crystal  space group  system  theory  average nearest-neighbor outward relaxation at the defect site [angstrom]  maximum atomic displacement in the host lattice [angstrom]
Au₄AgCu₂  Pbam  neutral Cu antisite on the Au site (11-fold site), 28-atom simulation cell  DFT-r2SCAN  -0.058  0.179